the reaction Ru(acac)3* → Ru(acac)2* + acac* on Ru(10-15) precovered with 5.9 Al per nm² (1.69 nm² cell, acac: acetylacetonate) was studied in rev-vdW-DF2 (remark: a lower path, on which other bonds change too, may exist), where its Ru-O distance in the transition state (breaking bond) equals 2.35 Å, its magnitude of the transition state's imaginary frequency (rigid slab) equals 144 cm-1, its net Bader charge on the adsorbate in the transition state equals -2.17 e and its zero-point correction to the forward barrier equals -0.08 eV. A Ga atom (with a share of the trapped electrons; neighbours O at 1.92, 1.95 and 2.04 Å; nearest metal In at 2.70 Å; 4.02 Å from the defect) at interstitial H (charge -1; as a hydroxyl; nearest metals Ga at 2.3 Å, In at 2.3 Å, In at 2.6 Å, In at 2.9 Å and Ga at 2.9 Å) in amorphous multicomponent oxide with In, Ga and Zn cations in a mole ratio of 3:2:1 was studied in r²SCAN ΔSCF (remark: not checked against measurements; a learned potential made the glass; it may ionize in a larger cell; metals trap two of the electrons, and in HSE06 such forms are almost never as stable as charge +1; without the cell's charged background, about 0.2 eV higher per unit of positive charge), where its core-level Ga 2p binding-energy shift (relative to its element's mean in the defect-free film) equals -0.76 eV. Within r²SCAN, Mo substituting for Al at the Σ3 (111)[1-10] symmetric tilt grain boundary in CsCl-type RuAl (6.49 solute atoms per nm²) (remark: the solute's site lies off the boundary plane) is found to have a shortest Mo-Ru distance of 2.56 Å, a shortest Mo-Al distance of 3.07 Å, a Bader charge of the Mo solute of 0.81 e and an expansion normal to the boundary, relative to the clean one of 0.13 Å. Within PBE0-D3(BJ)//ωB97X-D3(BJ), the gas-phase channel e⁻ + Fe(CO)3·C4H8O → Fe(CO)3⁺ + C4H8O + 2 e⁻ (thf: tetrahydrofuran) (remark: not checked against measurements) is found to have a thermochemical threshold energy at 0 K of 8.06 eV. Within r²SCAN, a Zn atom (bonded to 5 O; 2.59 Å from the defect) at interstitial H (charge -1; as a hydroxyl; nearest metals Zn at 2.3 Å, Zn at 2.5 Å, Zn at 2.5 Å, Zn at 2.6 Å and Zn at 2.9 Å) in amorphous multicomponent oxide with In, Ga and Zn cations in a mole ratio of 1:1:4 (remark: such values missed their lab check; a learned potential made the glass; metals trap two of the electrons, and in HSE06 such forms are almost never as stable as charge +1; includes a lasting rearrangement of the glass) is found to have a quadrupole coupling C_Q of ⁶⁷Zn of 14.8 MHz and a field-gradient asymmetry η of 0.25. A Ga atom (bonded to 4 O at 1.81 to 1.90 Å) in amorphous Ga-Zn oxide (Ga:Zn = 1:5) (defect-free, quenched sample 7) was studied in LAK on r²SCAN geometries (remark: such values missed their lab check; a learned potential made the glass), where its quadrupole coupling C_Q of ⁷¹Ga equals -9.7 MHz. A pair made of a P-for-N substitution and the N vacancy in wurtzite GaN (space group P63mc) (charge +1, C1 symmetry, local vibrational mode: the 2nd highest of 3, in a phonon gap) was studied in r²SCAN, where its share of the mode's kinetic energy (on the defect's P) equals 0.75, its share of the mode's kinetic energy (on a Ga 2.22 Å from the defect's P) equals 0.12, its share of the mode's kinetic energy (on a Ga 2.20 Å from the defect's P) equals 0.08 and its angle of the motion from the c axis (for the defect's P) equals 75 degrees. Within RPBE-D3(0) on r²SCAN+rVV10 geometries, one F atom on free-standing graphene with a six-atom hole (one ring) whose 6 rim atoms each carry one F (remark: r2SCAN+rVV10 missed the one such barrier measured; changing places with one of the sheet's atoms may be far easier; changing places with one of the sheet's atoms is probably far easier; partly strain, at r2SCAN+rVV10's lattice constant) is found to have an energy relative to the free atom (at the transition state for passing through) of 0.15 eV, an energy relative to ½ F2 (at the transition state for passing through) of 1.12 eV and an energy relative to an adatom on the pristine sheet (at the transition state for passing through) of 1.68 eV. Within LAK + Landauer transport, the N-terminated rock-salt TaN(111) / Si-terminated fluorite CoSi2(111) junction (listed from the bottom up, matched at 13:9 surface cells, strained by up to 0.3%, each crystal's close-packed rows turned from the last one's by 14°) (remark: the same calculation in r2SCAN missed its lab check on sharp joins of pure metals; an idealized interface; a form of nearly equal energy has another resistance; a layer is distorted or partly rebuilt) is found to have a specific resistance of 9.74 fΩ m², a mean electron reflection probability (incident from the lower TaN) of 94.4 %, a mean electron reflection probability (incident from the upper CoSi2) of 88.6 % and a Landauer conductance per area of 0.09390 ×10¹⁵ S/m². Within LAK on r²SCAN geometries, an H atom (neighbours Zn at 1.60 Å (which has 3 O), In at 2.25 Å (4 O); nearest O at 2.68 and 2.77 Å) at an O vacancy holding one H (charge -1; as H on metal; the missing O was bonded to 2 In and 2 Zn; nearest metals Zn at 1.7 Å, In at 2.2 Å, Zn at 2.3 Å, In at 2.6 Å and Zn at 3.7 Å) in amorphous multicomponent oxide with In, Ga and Zn cations in a mole ratio of 3:1:1 (remark: such values missed their lab check, which had only other elements; a learned potential made the glass; it may ionize in a larger cell; metals trap two of the electrons, and in HSE06 such forms are almost never as stable as charge +1) is found to have a quadrupole coupling C_Q of ²H of 0.074 MHz and a field-gradient asymmetry η of 0.05. The etch step (*Ge)(*GeH)GeF2 + HF(g) → (*GeH)GeF3 + *GeH (HF breaking the Ge-Ge back bond; once the site has reacted with 1 HF) on (110) surface of germanium with every outermost atom terminated by a single hydrogen atom (1.36 nm² surface cell) was studied in r²SCAN+rVV10 (remark: not checked against measurements), where its adsorption energy before reaction (negative if bound) equals -0.41 eV and its reaction energy (from the separated reactants to the product) equals -0.56 eV. the As_Ga substitutional defect near the Al2O3/In0.5Ga0.5As(110) interface (in In0.5Ga0.5As, 5.0 Å off interface 2, lower face (110) of In0.5Ga0.5As against Al2O3, bonded to 4 As) was studied in TASK (remark: one site in one model; the same calculation in HSE06 missed its lab check), where its transition level above valence band of In0.5Ga0.5As (+2/+1) equals 0.03 eV and its transition level above valence band of In0.5Ga0.5As (+1/0) equals 0.40 eV. the aqueous equilibrium [Hg(C3H3O4)(H2O)4]⁺ ⇌ [Hg(C3H3O4)(OH)(H2O)2] + H2O + H⁺ (ligand, in any protonation state: malonate) was studied in ωB97M-V/SMD//B3LYP-D4 with 12 explicit outer waters (remark: this method missed its lab check; the method's mean absolute error on like measurements is 1.6 log units), where its pKa at 25 °C equals 4.9 and its standard Gibbs energy of reaction at 25 °C equals 28.1 kJ/mol. a free-standing fluorite (Fm-3m) CeO2(110) slab with 8 cation layers (NH3 uptake: 2 per 42 Å² per face) was studied in r²SCAN+rVV10 (remark: not checked against measurements), where its spacing between cation layers 1 and 2 (counted from the surface, mean of both faces) equals 1.724 Å, its spacing between cation layers 2 and 3 (counted from the surface, mean of both faces) equals 2.017 Å, its spacing between cation layers 3 and 4 (counted from the surface, mean of both faces) equals 1.871 Å and its spacing between cation layers 4 and 5 (counted from the surface, mean of both faces) equals 1.956 Å. a free-standing α-PbO2-type (Pbcn) GeO2(110) slab with 8 cation layers (orientation given in the axes of a 4.3 × 5.3 × 4.8 Å cell, both faces clean) was studied in one-shot HSE06 on r²SCAN+rVV10 orbitals and geometries (remark: not checked against measurements; the k-mesh can miss a band edge), where its electron affinity (from the bulk band edge, mean of both faces) equals 5.21 eV. An O atom (bonded to 3 Ga at 1.85 to 1.94 Å) (the lower in coupling of 2 such) in a-InGaO (In:Ga = 1:5) (pristine, quenched model 5) was studied in LAK on r²SCAN geometries (remark: such values missed their lab check; a learned potential made the glass), where its quadrupole coupling C_Q of ¹⁷O equals 4.53 MHz.